Simulation summary

## a-In-Ga-O (cation ratio In:Ga = 3:1), O atom (bonded to 3 In and 1 Ga at 1.96 to 2.24 Å), non-defective cell, melt-quench realization 8
LAK on r2SCAN geometries results
remark: such values missed their lab check; a learned potential made the glass
C_Q (e²qQ/h) of ¹⁷O: -3.01 MHz

## amorphous In-Zn oxide (In:Zn = 2:1), O atom (bonded to 2 In and 2 Zn at 2.00 to 2.09 Å), defect-free, quenched sample 7
r2SCAN with semicore states results
remark: such values missed their lab check; a learned potential made the glass
C_Q (e²qQ/h) of ¹⁷O: -2.07 MHz